Calculated properties

According to DFT-HSE06, TlHF₂ [R-3m] has a calculated band gap of 5.04 eV. According to DFT-PBEsol, Zr2GeC MAX phase [P63/mmc] (+2.25% biaxial strain in the (0001) plane) has an electronic density of states near the Fermi level (within about 0.2 eV) of 0.376 states/eV per atom, a total energy per atom referenced to zero strain of 13.56 meV per atom and a mean biaxial stress (tension positive) of 5.888 GPa. At the DFT-r2SCAN level, BaV₃O₈ [C2/m] shows an a-axis length of 8.742 Å, a unit-cell parameter b of 5.521 Å, a lattice parameter c of 7.538 Å, a density of 3.824 g cm⁻³, an average distance from each atom to its closest neighbor of 1.808 Å and a lattice angle β of the conventional cell of 93.45 deg. According to DD-RSH-CAM, triclinic CaGe₂O₅ (at 12 GPa) has a calculated band gap of 7.07 eV. At the HSE06+D3(BJ) level, C₆H₇N₃O₃ [P2₁/c] shows a calculated min. direct gap of 4.177 eV. According to MACE-MPA-0 (machine-learned potential), Nb₄MnRu [Pmmn] has a volume per atom of 16.2 Å3/atom. At the SevenNet-l3i5 (machine-learned potential) level, Sr₂TiO₃F₂ [P4/nmm] shows a volume per atom of 14.5 Å3/atom. At the r2SCAN+rVV10 level, TiCl₂ (titanium dichloride) [Fmm2] (-0.5% biaxial strain in the (010) plane) (remark: doubtful) shows an effective mass of electrons of 1.11 m0. At the DFT-PBEsol level, Hf₂TaVCr₈ [P-4m2] (remark: without LO-TO splitting) shows a top zone-centre optical mode of 410 1/cm. At the DFT-HSE06 level, Ag2GeSTe2 [Cmc21] (+1.6% uniaxial strain along [100]) shows a calculated band gap of 0.72 eV. According to PBEsol+DMFT, Y₂Cr₂CSi₂ [C2/m] has a calculated band gap of 0.00 eV. According to AM05, B₄SbAsP₂ [Pm] (+4.5% shear strain between [010] and [001]) (remark: doubtful: the gap is so narrow that the bands may be inverted) has a hole eff. mass (directional harmonic avg.) of 0.331 m0. According to DFT-r2SCAN, LaAsS [Pnma] (remark: doubtful: it includes the strain energy of another functional's geometry) has an E_f of -1.91 eV atom⁻¹. At the DFT-PBEsol level, Ti₃HfCN₃ [P4/mmm] (+1.5% uniaxial strain along [110]) shows a volume per atom of 10.2 Å3/atom. At the DFT-r2SCAN level, Rb₅CuO₂Te [P4/mmm] (on the lattice of Cs5CuO2Te) shows a G_VRH of 6.76 GPa, a modulus of elasticity (Hill average) of 16.66 GPa, a second-order elastic constant C11 of 20.01 GPa, a second-order elastic constant C12 of 3.23 GPa and a second-order elastic constant C13 of 6.71 GPa. At the BEEF-vdW level, CaZn₂Bi₂ [P-3m1] (remark: doubtful: the cell is unstable against strain in DFT) shows a bulk modulus B of 33 GPa.